| crystal | system | method | remark | transition level above valence band of bixbyite In2O3 (+3/+2) [eV] | transition level above valence band of bixbyite In2O3 (+3/+1) [eV] |
|---|---|---|---|---|---|
| complex of one oxygen vacancy and one added hydrogen atom near the boundary between an amorphous Al2O3 film and bixbyite-phase In2O3(001) | 5.2 Å into the a-Al2O3 from interface 1 | HSE | one site in one model; one charge is only metastable; the passivant doesn't stay bonded at the defect; includes a wider rearrangement of the stack; this method missed its lab check | 6.09 | 3.66 |